DFT results

Calculations on an In atom (with a share of the trapped electrons; neighbours O at 2.13, 2.17 and 2.24 Å; nearest metal Zn at 2.61 Å; 1.51 Å from the defect) at an O vacancy (charge 0; the missing O was bonded to 1 In, 1 Ga and 2 Zn; nearest metals In at 1.5 Å, Zn at 2.2 Å, Zn at 2.3 Å, Ga at 2.7 Å and Zn at 3.5 Å) in amorphous InGaZnO_x (In/Ga/Zn molar ratio 1/1/2) with LAK on r2SCAN geometries (remark: such values missed their lab check, which had only other elements; a learned potential made the glass) yield a C_Q(¹¹⁵In) of -406 MHz and a η (EFG) of 0.57. With HSE06 on r2SCAN geometries, we obtain for an In atom (bonded to 6 O at 2.06 to 2.33 Å) (the higher in coupling of 2 such) in amorphous InGaZnO_x (In/Ga/Zn molar ratio 4/1/1) (defect-free, quenched sample 4) (remark: such values missed their lab check, which had only other elements; a learned potential made the glass) a C_Q(¹¹⁵In) of 112 MHz. Calculations on an In atom (bonded to 6 O; 3.53 Å from the defect) at an O vacancy holding two H (charge 0; as two H on metals; the missing O was bonded to 2 In, 1 Ga and 1 Zn; nearest metals Ga at 1.8 Å, In at 2.2 Å, In at 2.3 Å, Zn at 2.3 Å and In at 3.6 Å) in a-InGaZnO4 (cooling rate 270 K/ps) with LAK on r2SCAN geometries (remark: such values missed their lab check, which had only other elements; a learned potential made the glass) yield a C_Q(¹¹⁵In) of -220 MHz. Calculations on an In atom (bonded to 6 O at 2.08 to 2.33 Å) (the higher in coupling of 2 such) in amorphous In-Ga-Zn oxide (In:Ga:Zn = 5:1:6) (defect-free, quenched sample 3) with r2SCAN with semicore states (remark: such values missed their lab check, which had only other elements; a learned potential made the glass) yield a C_Q(¹¹⁵In) of 198 MHz.